Cs2MoI2Cl4 (I4/mmm) was studied in r2SCAN+U+rVV10, where its avg. Bader charge (Cs) equals 0.86 e, its avg. Bader charge (Mo) equals 1.81 e, its avg. Bader charge (I) equals -0.50 e and its avg. Bader charge (Cl) equals -0.63 e.

Y3NiSn3Ge2 (P-62m) was studied in r2SCAN, where its avg. Bader charge (Y) equals 1.60 e, its avg. Bader charge (Ni) equals -0.68 e, its avg. Bader charge (Sn) equals -0.44 e and its avg. Bader charge (Ge) equals -1.41 e.

ordered CaHf0.5Zr0.5P2 (P2/m) was studied in r2SCAN, where its avg. Bader charge (Ca) equals 1.42 e, its avg. Bader charge (Hf) equals 1.98 e, its avg. Bader charge (Zr) equals 1.93 e and its avg. Bader charge (P) equals -1.69 e.

Y2ZrNi2 (Immm) was studied in r2SCAN, where its avg. Bader charge (Y) equals 1.45 e, its avg. Bader charge (Zr) equals 0.48 e and its avg. Bader charge (Ni) equals -1.69 e.

Within r2SCAN, cubic Laves phase LaNi2 is found to have an avg. Bader charge (La) of 1.12 e and an avg. Bader charge (Ni) of -0.56 e.

Within r2SCAN+U, LiNi2TeO6 (R3) is found to have an avg. Bader charge (Li) of 0.91 e, an avg. Bader charge (Ni) of 1.42 e, an avg. Bader charge (Te) of 3.38 e and an avg. Bader charge (O) of -1.19 e.

Sc2Pd4ZnSn (R-3m) was studied in r2SCAN, where its avg. Bader charge (Sc) equals 1.64 e, its avg. Bader charge (Pd) equals -0.91 e, its avg. Bader charge (Zn) equals 0.23 e and its avg. Bader charge (Sn) equals 0.15 e.

YCd2NpO6 (R3) was studied in r2SCAN+U, where its avg. Bader charge (Y) equals 2.26 e, its avg. Bader charge (Cd) equals 1.29 e, its avg. Bader charge (Np) equals 2.71 e and its avg. Bader charge (O) equals -1.26 e.

Na4PuO5 (I4/m) was studied in r2SCAN+U, where its avg. Bader charge (Na) equals 0.87 e, its avg. Bader charge (Pu) equals 2.60 e and its avg. Bader charge (O) equals -1.21 e.

Within r2SCAN, Pd12Pt3Au (P4/mmm) is found to have an avg. Bader charge (Pd) of 0.07 e, an avg. Bader charge (Pt) of -0.22 e and an avg. Bader charge (Au) of -0.17 e.

Bi2SF4 (P42/mnm) was studied in r2SCAN, where its avg. Bader charge (Bi) equals 2.05 e, its avg. Bader charge (S) equals -1.00 e and its avg. Bader charge (F) equals -0.77 e.

Within r2SCAN, MnPd6Cu5 (Cmmm) is found to have an avg. Bader charge (Mn) of 0.94 e, an avg. Bader charge (Pd) of -0.35 e and an avg. Bader charge (Cu) of 0.23 e.